Simulation summary

CaCu5 (P6/mmm), +1% biaxial strain in the (0001) plane | DFT (LDA) | DOS within ~0.2 eV of EF 0.413 states/eV per atom
Hf2RuNi (P4/mmm), +2% biaxial strain in the (001) plane | DFT-PBEsol | DOS within ~0.2 eV of EF 0.721 states/eV per atom | mean biaxial stress (tension positive) 5.560 GPa
ZrMoS5 (I4mm) | DFT-PBE | DOS within ~0.2 eV of EF 0.513 states/eV per atom
ordered Hf0.5Ti0.5Ge (Amm2) | DFT-PBE | DOS within ~0.2 eV of EF 0.456 states/eV per atom | mean carrier speed at the Fermi energy 4.228 10⁵ m/s
Be2SbTaAs4 (Pmm2) | DFT-r2SCAN | DOS within ~0.2 eV of EF 0.381 states/eV per atom
In2LiGe (F-43m) | DFT-PBEsol (remark: doubtful) | DOS within ~0.2 eV of EF 0.531 states/eV per atom | mean carrier speed at the Fermi energy 7.624 10⁵ m/s
ScNbSn4 (F222), +1% biaxial strain in the (010) plane | DFT-PBE | DOS within ~0.2 eV of EF 0.461 states/eV per atom | strain energy Es 3.098 meV/atom | mean biaxial stress (tension positive) 2.215 GPa
CoNi3Al4 (Im-3m), +1% biaxial strain in the (001) plane | DFT-PBEsol | DOS within ~0.2 eV of EF 0.563 states/eV per atom | spin polarization P close to the Fermi level -18.24 % | maximum spin magnetic moment on a single atom 0.577 Bohr magnetons | strain energy Es 1.130 meV/atom | mean biaxial stress (tension positive) 1.728 GPa